crystal, space group, system, functional, remark, result
Sc3BiTe2, #71, -, rSCAN, -, calculated band gap 0.0 eV
Pt2RuNiSi4, Pm, -, r2SCAN meta-GGA, -, formation energy -0.7 eV per atom
LaRh2Si2, #139, keeping the URh2Si2 lattice, PBEsol+SOC, -, density of states within about 0.4 eV of the Fermi level 0.489 states/eV per atom
MnCu4Hg5, #123, "biaxial ε_∥ = -2.4%, (001) plane", DFT (PBEsol), -, volume 16 Å³ per atom
Pb2CdSnTe4, #74, "Imma ordered phase, 62% dissimilar pairs", DFT-LDA, doubtful: it includes the strain energy of another functional's geometry, formation energy -0.3 eV per atom
Fe4CoPd2Ni, #123, -, MACE-MPA-0 (machine-learned potential), -, volume 13 Å³ per atom
D022 Pd3In, -, under +1.2% shear between [100] and [001], r2SCAN meta-GGA, -, mean distance to the nearest neighbour 2.779 Å; shortest distance from Pd to its first shell of neighbours 2.779 Å; longest distance from Pd to its first shell of neighbours 2.919 Å
CsSbF4, C2, -, PET-MAD-S 1.6 (machine-learned potential), without LO-TO splitting, highest zone-center phonon frequency 515 cm⁻¹
ZrCoSi, #62, "biaxial ε_∥ = +2.4%, (010) plane", r2SCAN meta-GGA, -, "density of states within about 0.4 eV of the Fermi level 0.675 states/eV per atom; energy relative to the unstrained cell 15.70 meV/atom; mean in-plane stress, positive in tension 6.843 GPa"
Pt2Ge3Se5, #166, at 3 GPa, r2SCAN meta-GGA, -, lattice constant a 3.828 Å; lattice constant c 45.51 Å; density 8.649 g/cm³; mean distance to the nearest neighbour 2.656 Å; shortest distance from Pt to its first shell of neighbours 2.602 Å; longest distance from Pt to its first shell of neighbours 2.611 Å
PbCrF6, #225, -, DFT (PBEsol), -, density of states within about 0.2 eV of the Fermi level 1.007 states/eV per atom; spin polarisation near the Fermi level 100 %; shear modulus (Hill average) 17.81 GPa; Young's modulus (Hill average) 48.29 GPa; elastic constant C11 135.8 GPa; elastic constant C12 15.74 GPa
C2HgN2, #122, -, rVV10, -, hole mass (harmonic mean over directions) 2.493 m_e
Sr2AuCuP2, P-6m2, on the lattice of Sr2NiCuP2, PET-OMat-S (machine-learned potential), -, bulk modulus 97 GPa
Ru6CuRhAl16, #12, "+3% biaxial strain in (001), no Poisson relaxation", PET-OMAD-S (machine-learned potential), -, "energy relative to the unstrained cell 24.74 meV/atom; mean in-plane stress, positive in tension 8.913 GPa"
TiRh4Zn2Ge, #107, -, DFT (PBEsol), -, formation energy -0.7 eV per atom
HfZrMn4, #216, UUDD spin arrangement, WC, doubtful: it includes the strain energy of another functional's geometry, energy relative to the parallel start 28.95 meV per Mn atom
Fe9Co2Ni, #123, -, r2SCAN meta-GGA, -, formation energy -0.1 eV per atom
TlUF6, #148, -, SevenNet-0 (machine-learned potential), -, volume 19 Å³ per atom
AuVO3, #148, -, DFT (PBEsol), -, lowest optical phonon at the zone centre (negative if imaginary) 57.91 cm⁻¹; onset of strong absorption (10 per μm) 1.230 eV; reflectance at 589 nm 43.97 %; refractive index at 589 nm 3.619; extinction coefficient at 589 nm 2.122; refractive index at 193 nm 1.915
Ru5CuGa4, #123, -, DFT (PBEsol), -, volume 13 Å³ per atom
CoNi2Pd, #123, keeping the CoPt2Pd lattice, DFT (PBEsol), -, net magnetic moment 0.9 μB per atom
Mg2HfTiIr2Zn2, #115, -, HSE06 hybrid DFT, -, lowest optical phonon at the zone centre (negative if imaginary) 62.14 cm⁻¹
OsCl4, #65, -, rev-vdW-DF2, -, largest spin moment on one atom 1.272 μB
MgCd2Zn3S6, #156, "P3m1 ordered phase, 21% dissimilar pairs", r2SCAN meta-GGA, -, hole mass (harmonic mean over directions) 0.648 m_e; energy relative to the P3m1 order with 14% unlike pairs 0.774 meV/atom